Simulation summary

Mo(PF3)2 adsorbed on Mo/Si-terminated tetragonal MoSi2(110); r2SCAN+rVV10//rev-vdW-DF2 (remark: the same calculation in rev-vdW-DF2 missed its lab check; a ligand is bound by another atom than usual); formation energy (against Mo(s), HF(g), PH3(g) and H2(g)) -4.60 eV
interstitial O2 in a-InGaZnO with In:Ga:Zn = 2:1:2, void-adjacent site average, E_F = E_CBM, vs. O2(g); DD-PBE0 (remark: a learned potential made the glass; not checked against measurements, and a related check on crystals missed; without dispersion); formation energy (charge -2) -0.50 eV
CH3N(CH2)CH3 on Al/Ru-terminated RuAl(110); RPBE//rev-vdW-DF2 (remark: the same calculation in rev-vdW-DF2 missed its lab check); formation energy (against CH4(g), NH3(g) and H2(g)) 3.53 eV
adsorbed CH2 on Ru(10-15) with preadsorbed CH3 at 7.4 per nm², 1.35 nm² surface supercell; rev-vdW-DF2 (remark: this method missed its lab check on clean surfaces); formation energy (against CH4(g) and H2(g)) 0.95 eV; change in adsorption energy from the clean surface (positive if weaker) 0.60 eV
an O vacancy holding one H in amorphous In-Ti oxide (In:Ti = 5:1), mean over sites, Fermi level at the conduction band minimum, against ½O2 and ½H2; HSE06 (remark: a learned potential made the glass; not checked against measurements; single trapped electrons weren't searched, and may be lower in hybrids; some of its traps are shallow in r2SCAN, and may ionise in a larger cell; at some sites another trap is over 1 eV lower); formation energy (charge -1) 4.54 eV
cyclo[CH(SiI)CHCHCHCH] adsorbed on the mixed Si/Ti termination of C54-TiSi2(131), axes labelled a < b < c; optB88-vdW//rev-vdW-DF2 (remark: the same calculation in rev-vdW-DF2 missed its lab check); formation energy (against HI(g), SiH4(g), CH4(g) and H2(g)) 2.89 eV
atomic H adsorbed on Al-terminated θ-CuAl2(001) precovered with 2.2 hfac per nm², 1.83 nm² cell, hfac: hexafluoroacetylacetonate; RPBE//rev-vdW-DF2 (remark: the same calculation in rev-vdW-DF2 missed its lab check on clean surfaces; the layer rearranges into a lower form than its reference; the search may have missed a lower arrangement of the layer); formation energy (against H2(g)) -0.03 eV
vacant O site near the interface of orthorhombic-phase HfO2(100) on amorphous Al2O3, 3.9 Å into the amorphous Al2O3 from interface 2, at a site bonded to 3 Al, Fermi level at the VBM of orthorhombic HfO2, against O2 molecules; r²SCAN (remark: one site in one model; a nearby site is lower; a lower state of another sort isn't counted; includes a wider rearrangement of the stack; not converged with the cell's size; a lower structure may be missing; not checked against measurements); formation energy (charge +2) 0.07 eV
adsorbed SiH2Cl on tetragonal WSi2(112) (Si termination, 16.9 F/nm² preadsorbed), 1.24 nm² surface supercell; optB88-vdW//rev-vdW-DF2 (remark: the same calculation in rev-vdW-DF2 missed its lab check on clean surfaces; the surface itself rearranges; the layer rearranges into a lower form than its reference; the layer has a lower arrangement that the search missed; may include a further rebuilding of the surface); formation energy (against SiH4(g), HCl(g) and H2(g)) -0.54 eV; change in adsorption energy from the clean surface (positive if weaker) 1.22 eV
VN (space group P-6m2), neutral N vacancy; optB86b-vdW on r2SCAN geometries (remark: not checked against measurements; may not be converged with the cell's size); formation energy (against N2) 3.89 eV
missing Ge atom close to the HfO2/Ge(001) heterointerface, 0.5 Å into the Ge from interface 1, the upper (001) face of Ge against HfO2, at a site bonded to 2 Ge + 2 O, Fermi level at the VBM of Ge, against Ge; HSE06 (remark: one site in one model; includes a wider rearrangement of the stack; not checked against measurements); formation energy (charge 0) -0.01 eV; formation energy (charge -1) 0.48 eV
vacant O site near the interface of orthorhombic-phase Hf0.5Zr0.5O2(100) on amorphous Al2O3, 2.9 Å into the amorphous Al2O3 from interface 2, at a site bonded to 3 Al, Fermi level at the VBM of orthorhombic Hf0.5Zr0.5O2, against O2 molecules; HISS (remark: one site in one model; not checked against measurements); formation energy (charge +1) 1.56 eV; formation energy (charge 0) 6.12 eV
CH3NC(CH2)N adsorbed on η2-CuAl(001) terminated by Al and Cu (axes b < c < a); RPBE//rev-vdW-DF2 (remark: the same calculation in rev-vdW-DF2 missed its lab check); formation energy (against CH4(g), NH3(g) and H2(g)) 3.74 eV
H interstitial near the Si(001) interface with Al2O3, 0.8 Å into the Si from interface 1, the upper (001) face of Si against Al2O3, bonded to 1 O at charge +1, bonded to 1 Si at charge -1, Fermi level at the VBM of Si, against H2 molecules; r²SCAN (remark: one site in one model; not checked against measurements); formation energy (charge 0) 1.36 eV
atomic Si adsorbed on Si-terminated IrSi(011) (axes b < a < c) precovered with 7.6 Si per nm², 1.57 nm² surface supercell; optB88-vdW//rev-vdW-DF2 (remark: the same calculation in rev-vdW-DF2 missed its lab check on clean surfaces); formation energy (against SiH4(g) and H2(g)) -0.35 eV; change in adsorption energy from the clean surface (positive if weaker) 0.24 eV
a Ge vacancy near the interface of SiO2 on Si0.75Ge0.25(110) strained to Si, 6.5 Å into the Si0.75Ge0.25 from interface 2, at a site bonded to 1 Ge + 3 Si, Fermi level at the VBM of Si0.75Ge0.25, against Ge; HSE06 (remark: one site in one model; includes a wider rearrangement of the stack; not checked against measurements); formation energy (charge 0) 3.29 eV; formation energy (charge -1) 3.80 eV; formation energy (charge -2) 4.58 eV